Relaxed structures from a DFT study of the gas-phase oxidative addition Ru(cymene) + HBr → RuH(cymene)Br; cymene: p-cymene

They can include metastable forms and fragments. Learned potentials proposed many of the starting structures.

A free molecule (1 Br, 10 C, 15 H and 1 Ru atoms, singlet), relaxed in ωB97X-D3(BJ):
27
pbc="F F F"
Ru -0.583 -0.462 1.568
Br -1.752 -2.571 1.556
C -0.641 2.669 2.624
H -1.702 2.587 2.9
H -0.455 3.695 2.268
H -0.038 2.498 3.527
C -0.293 1.676 1.55
C -1.263 1.265 0.584
H -2.28 1.657 0.666
C -0.942 0.394 -0.513
H -1.727 0.132 -1.223
C 0.285 -0.264 -0.539
C 0.651 -1.33 -1.553
H 1.169 -2.121 -0.982
C -0.561 -1.968 -2.231
H -0.236 -2.806 -2.866
H -1.084 -1.249 -2.883
H -1.271 -2.355 -1.484
C 1.638 -0.749 -2.576
H 2.529 -0.324 -2.087
H 1.16 0.052 -3.163
H 1.974 -1.53 -3.275
C 1.197 0.003 0.547
H 2.115 -0.586 0.617
C 0.966 1.028 1.508
H 1.701 1.208 2.294
H -0.558 -0.551 3.167

The reactants' complex (1 Br, 10 C, 15 H and 1 Ru atoms, triplet), relaxed in ωB97X-D3(BJ):
27
pbc="F F F"
Ru -1.034 -0.348 1.271
C -0.53 2.719 2.655
H -1.571 3.055 2.544
H -0.402 2.333 3.677
H 0.125 3.6 2.541
C -0.191 1.664 1.632
C -0.799 1.671 0.342
H -1.554 2.426 0.108
C -0.447 0.7 -0.635
H -0.95 0.72 -1.605
C 0.511 -0.317 -0.357
C 0.915 -1.341 -1.403
H 1.451 -2.143 -0.866
C -0.282 -1.982 -2.11
H -0.847 -1.244 -2.702
H 0.053 -2.77 -2.803
H -0.972 -2.432 -1.379
C 1.889 -0.715 -2.412
H 2.765 -0.285 -1.902
H 2.245 -1.464 -3.138
H 1.397 0.096 -2.973
C 1.131 -0.317 0.928
H 1.874 -1.084 1.165
C 0.79 0.662 1.907
H 1.266 0.633 2.889
Br -3.212 -1.542 0.741
H -3.62 -2.296 1.886
